Simulation summary

We ran PBE0-D3(BJ)//ωB97X-D3(BJ) on the gas-phase protolysis Ga(C2H5)I2 + HI → GaI3 + C2H6 (remark: the same calculation in ωB97M-V missed its lab check on activation energies) and found that its activation enthalpy at 298 K (from separated reactants, singlet path) is 29.9 kJ/mol. We ran r2SCAN-D4//ωB97X-D3(BJ) on the gas-phase oxidative addition RuCl4 + HI → RuHCl4I (remark: the same calculation in ωB97M-V missed its lab check on activation energies; a ground state's spin is unsure; spin-contaminated; a far lower saddle may exist) and found that its activation enthalpy at 298 K (from separated reactants, triplet path) is 73.8 kJ/mol. When the gas-phase reaction GeH2F2 + HF → GeHF3 + H2 is calculated with CCSD(T)//ωB97X-D3(BJ) (remark: the same calculation in ωB97M-V missed its lab check on activation energies; its basis overbinds saddles with such heavy atoms, so the barrier is probably too low), the activation enthalpy at 298 K (from separated reactants, singlet path) is 146.0 kJ/mol. When the gas-phase reaction AlH(CH3)2 + H2O2 → AlH(CH3)(OOH) + CH4 is calculated with PBE0-D3(BJ)//ωB97X-D3(BJ) (remark: the same calculation in ωB97M-V missed its lab check on activation energies), the activation enthalpy at 298 K (from separated reactants, singlet path) is -16.2 kJ/mol. We ran CCSD(T)//ωB97X-D3(BJ) on the gas-phase oxidative addition Rh(MeCp) + CH3OH → RhH(CH3O)(MeCp) (remark: the same calculation in ωB97M-V missed its lab check on activation energies; its basis overbinds saddles with such heavy atoms, so the barrier is probably too low) and found that its activation enthalpy at 298 K (from separated reactants, singlet path) is -32.2 kJ/mol. When the gas-phase protolysis Sc(Me-amd)Cp2 + HCl → Sc(Me-amd)CpCl + CpH (Me-amd: N,N'-dimethylacetamidinate) is calculated with PW6B95-D3(BJ)//ωB97X-D3(BJ) (remark: the same calculation in ωB97M-V missed its lab check on activation energies; a lower saddle may exist), the activation enthalpy at 298 K (from separated reactants, singlet path) is 28.9 kJ/mol. When the gas-phase protolysis Nb(OH)Cl4 + H2O → Nb(OH)2Cl3 + HCl is calculated with PW6B95-D3(BJ)//ωB97X-D3(BJ) (remark: the same calculation in ωB97M-V missed its lab check on activation energies), the activation enthalpy at 298 K (from separated reactants, singlet path) is 7.5 kJ/mol. We ran PW6B95-D3(BJ)//ωB97X-D3(BJ) on the gas-phase reaction GeH4 + HBr → GeH3Br + H2 (remark: the same calculation in ωB97M-V missed its lab check on activation energies) and found that its activation enthalpy at 298 K (from separated reactants, singlet path) is 152.3 kJ/mol. We ran CCSD(T)//ωB97X-D3(BJ) on the vapor-phase ligand metathesis of GeH2Cl2 with SiH4 giving GeH3Cl and SiH3Cl (remark: not checked against measurements; its basis overbinds saddles with such heavy atoms, so the barrier is probably too low) and found that its activation enthalpy at 298 K (from separated reactants, singlet path) is 168.6 kJ/mol. When the gas-phase reaction Nb(CH3)3Cl2 + N2H4 → Nb(NH2NH)(CH3)2Cl2 + CH4 is calculated with PBE0-D3(BJ)//ωB97X-D3(BJ) (remark: the same calculation in ωB97M-V missed its lab check on activation energies), the activation enthalpy at 298 K (from separated reactants, singlet path) is 2.2 kJ/mol. We ran r2SCAN-D4//ωB97X-D3(BJ) on the gas-phase reaction Si(CH3)(OH)3 + H2O → Si(OH)4 + CH4 (remark: the same calculation in ωB97M-V missed its lab check on activation energies) and found that its activation enthalpy at 298 K (from separated reactants, singlet path) is 134.9 kJ/mol. We ran r2SCAN-D4//ωB97X-D3(BJ) on the gas-phase reaction Ga(CH3)2F + HF → Ga(CH3)F2 + CH4 (remark: the same calculation in ωB97M-V missed its lab check on activation energies) and found that its activation enthalpy at 298 K (from separated reactants, singlet path) is 6.6 kJ/mol. We ran PW6B95-D3(BJ)//ωB97X-D3(BJ) on the gas-phase reaction Ni(CH2CHCH2)2 + HBr → Ni(CH2CHCH2)Br + CH3CHCH2 (remark: the same calculation in ωB97M-V missed its lab check on activation energies) and found that its activation enthalpy at 298 K (from separated reactants, singlet path) is 22.5 kJ/mol. We ran ωB97M-V//ωB97X-D3(BJ) on the gas-phase protolysis WH2Cp2 + CH3C(O)OH → WH2(CH3C(O)O)Cp + CpH (remark: this method missed its lab check on activation energies) and found that its activation enthalpy at 298 K (from separated reactants, singlet path) is 145.9 kJ/mol. We ran r2SCAN-D4//ωB97X-D3(BJ) on the gas-phase protolysis ScCp2Cl + HCOOH → Sc(HCOO)Cp2 + HCl (remark: the same calculation in ωB97M-V missed its lab check on activation energies; the saddle lies below the separated products) and found that its activation enthalpy at 298 K (from separated reactants, singlet path) is -36.2 kJ/mol. We ran PW6B95-D3(BJ)//ωB97X-D3(BJ) on the gas-phase oxidative addition Ir(Me-amd)(CO)2 + Si2H6 → Ir(Me-amd)(SiH3)2(CO)2 (Me-amd: N,N'-dimethylacetamidinate) (remark: the same calculation in ωB97M-V missed its lab check on activation energies) and found that its activation enthalpy at 298 K (from separated reactants, singlet path) is 36.0 kJ/mol. When the vapor-phase ligand metathesis of MoF6 with GeH4 giving MoHF5 and GeH3F is calculated with CCSD(T)//ωB97X-D3(BJ) (remark: not checked against measurements; its basis overbinds saddles with such heavy atoms, so the barrier is probably too low), the activation enthalpy at 298 K (from separated reactants, singlet path) is 111.8 kJ/mol. When the gas-phase abstraction Rh(MeCp)(chd) + CH3 → Rh(cyclo[CH2CHCHCHCHCH])(MeCp) + CH4 (chd: 1,3-cyclohexadiene) is calculated with r2SCAN-D4//ωB97X-D3(BJ) (remark: the same calculation in ωB97M-V missed its lab check on activation energies), the activation enthalpy at 298 K (from separated reactants, doublet path) is 11.8 kJ/mol. When the gas-phase reaction Ga(C2H5)2Cl + HCl → Ga(C2H5)Cl2 + C2H6 is calculated with ωB97M-V//ωB97X-D3(BJ) (remark: this method missed its lab check on activation energies), the activation enthalpy at 298 K (from separated reactants, singlet path) is 34.9 kJ/mol. When the gas-phase reaction RhClI2 + HI → RhI3 + HCl is calculated with r2SCAN-D4//ωB97X-D3(BJ) (remark: the same calculation in ωB97M-V missed its lab check on activation energies; a ground state's spin is unsure), the activation enthalpy at 298 K (from separated reactants, singlet path) is -46.3 kJ/mol. When the gas-phase protolysis MoHCp(CO)3 + CH3OH → MoH(CH3O)(CO)3 + CpH is calculated with ωB97M-V//ωB97X-D3(BJ) (ωB97X-V for some structures) (remark: this method missed its lab check on activation energies; the saddle lies below the separated products), the activation enthalpy at 298 K (from separated reactants, singlet path) is 157.6 kJ/mol. We ran PW6B95-D3(BJ)//ωB97X-D3(BJ) on the gas-phase silylation MnCp2 + SiH4 → Mn(SiH3)Cp + CpH (remark: not checked against measurements; a ground state's spin is unsure) and found that its activation enthalpy at 298 K (from separated reactants, sextet path) is 132.2 kJ/mol. When the gas-phase protolysis RhH(PF3)4 + HCl → RhCl(PF3)4 + H2 is calculated with ωB97M-V//ωB97X-D3(BJ) (remark: this method missed its lab check on activation energies), the activation enthalpy at 298 K (from separated reactants, singlet path) is 146.3 kJ/mol. When the gas-phase reaction WHCl5 + H2 → WH2Cl4 + HCl is calculated with CCSD(T)//ωB97X-D3(BJ) (remark: the same calculation in ωB97M-V missed its lab check on activation energies; a lower saddle may exist; its basis overbinds saddles with such heavy atoms, so the barrier is probably too low), the activation enthalpy at 298 K (from separated reactants, singlet path) is 88.3 kJ/mol. We ran r2SCAN-D4//ωB97X-D3(BJ) on the gas-phase protolysis Pt(CH3O)2F4 + CH3OH → Pt(CH3O)3F3 + HF (remark: the same calculation in ωB97M-V missed its lab check on activation energies; strong spin-orbit coupling is left out) and found that its activation enthalpy at 298 K (from separated reactants, triplet path) is 77.4 kJ/mol. When the gas-phase ligand exchange NbI5 + SiH2Cl2 → NbHI4 + SiHCl2I is calculated with r2SCAN-D4//ωB97X-D3(BJ) (remark: not checked against measurements), the activation enthalpy at 298 K (from separated reactants, singlet path) is 64.3 kJ/mol. We ran PW6B95-D3(BJ)//ωB97X-D3(BJ) on the gas-phase protolysis SiHCl2CH3 + HCl → SiHCl3 + CH4 (remark: the same calculation in ωB97M-V missed its lab check on activation energies) and found that its activation enthalpy at 298 K (from separated reactants, singlet path) is 175.2 kJ/mol. We ran ωB97M-V//ωB97X-D3(BJ) on the gas-phase abstraction Ir(Me-amd)(CO)2 + CH3 → Ir(CH3NC(CH2)NCH3)(CO)2 + CH4 (Me-amd: N,N'-dimethylacetamidinate) (remark: this method missed its lab check on activation energies) and found that its activation enthalpy at 298 K (from separated reactants, doublet path) is 39.8 kJ/mol. When the vapor-phase ligand metathesis of SiHCl3 with SnCl4 giving SiCl4 and SnHCl3 is calculated with ωB97M-V//ωB97X-D3(BJ) (remark: not checked against measurements), the activation enthalpy at 298 K (from separated reactants, singlet path) is 147.5 kJ/mol. When the gas-phase protolysis ZrCl4 + PH3 → Zr(PH2)Cl3 + HCl is calculated with ωB97M-V//ωB97X-D3(BJ) (remark: this method missed its lab check on activation energies), the activation enthalpy at 298 K (from separated reactants, singlet path) is 148.8 kJ/mol. When the vapor-phase ligand metathesis of SnH2(CH3)2 with SiH4 giving SnH3(CH3) and SiH3CH3 is calculated with r2SCAN-D4//ωB97X-D3(BJ) (remark: not checked against measurements), the activation enthalpy at 298 K (from separated reactants, singlet path) is 250.4 kJ/mol. We ran ωB97M-V//ωB97X-D3(BJ) on the gas-phase abstraction reaction between Rh(EtCp)(CO)2 and NH2 yielding Rh(cyclo[C(CH2CH2)CHCHCHCH])(CO)2 plus NH3 (remark: this method missed its lab check on activation energies) and found that its activation enthalpy at 298 K (from separated reactants, doublet path) is 30.5 kJ/mol.